Simulation summary

Pt2Mo-type VNi2 (space group Immm); r2SCAN+rVV10; ΔH_f -0.23 eV atom⁻¹
PdNi3Ge2 (space group P4mm); DFT-LDA (remark: doubtful: it includes the strain energy of another functional's geometry); ΔH_f -0.34 eV atom⁻¹
Ge2InGaBi2Se2 (space group P3m1), superlattice with 1/1 periodicity; TM (remark: doubtful: it includes the strain energy of another functional's geometry); ΔH_f -0.14 eV atom⁻¹
LaCoGa2Bi (space group P4/mmm); DFT-LDA; ΔH_f -0.46 eV atom⁻¹
ordered Zr0.5Ti0.5Ir3 (space group R-3m), superlattice with 2/2 periodicity; BEEF-vdW (remark: doubtful: it includes the strain energy of another functional's geometry); ΔH_f -0.71 eV atom⁻¹
Hf2AuIn (space group I4/mmm); SOGGA; ΔH_f -0.37 eV atom⁻¹
Pb2CdSnSe2S2 (space group Pm), superlattice with 3/3 periodicity; HSE06 hybrid DFT (remark: doubtful: it includes the strain energy of another functional's geometry); ΔH_f -0.51 eV atom⁻¹
LaCoCuSi2 (space group P4/nmm); DFT (PBEsol); ΔH_f -0.67 eV atom⁻¹
Ni2C (space group P63/mmc); DFT (PBEsol); ΔH_f 0.21 eV atom⁻¹
Fe2Pt2NiAuCu2 (space group P-4m2), superlattice with 2/2 periodicity; r2SCAN+rVV10 (remark: doubtful: it includes the strain energy of another functional's geometry); ΔH_f -0.16 eV atom⁻¹
MoS2 (space group R-3m); r2SCAN meta-GGA (remark: doubtful: it includes the strain energy of another functional's geometry); ΔH_f -0.69 eV atom⁻¹; vs observed: MoS2 (2H, P63/mmc): formation enthalpy = -276.14 kJ/mol, or -0.95401 eV/atom (298 K)
CoCuAuNi2 (space group Pmn21), superlattice with 2/2 periodicity; HSE06 hybrid DFT (remark: doubtful: it includes the strain energy of another functional's geometry); ΔH_f 0.02 eV atom⁻¹